Q: What does PBEsol ΔSCF on r²SCAN+rVV10 geometries give for a Si atom (in C3H9Si; bonded to 3 C, and to N of the surface) of reacted SiHMe3 (split into C3H9Si (on N) and H (on Ta)) on bare cubic TaN(100), distorted (coverage 0.65 per nm²) (remark: its lab check passed, but had no case like this; the thin slab distorts; the surface is metastable, as it has a lower form; the slab is probably too thin, so it may be 0.4 eV off; other products may be lower)?
A: The core-level Si 2p3/2 binding energy (from the Fermi level, calibrated to one measured line) is 101.22 eV.

Task: estimate the HSE06-D3//r²SCAN+rVV10 result for NF3 adsorbed on β-Si3N4(0001) with 6.0 NH2 and 6.0 NH per nm² (coverage 0.67 per nm², intact) (remark: not checked against measurements).
Answer: adsorption energy (negative if bound) -0.16 eV

Q: What does r²SCAN-D4//ωB97X-D3(BJ) give for the gas-phase dissociative ionization e⁻ + Mo(MeCp)(CO) → Mo(MeCp) + CO⁺ + 2 e⁻ (remark: not checked against measurements; a ground state's spin is unsure)?
A: The thermochemical threshold energy at 0 K is 16.29 eV.

Task: estimate the RPBE result for the Σ75 (7-51)[11-2] symmetric tilt grain boundary in rock-salt TaC (remark: not checked against measurements; a lower structure may exist; may depend on the cell's size).
Answer: grain boundary energy 2.149 J/m²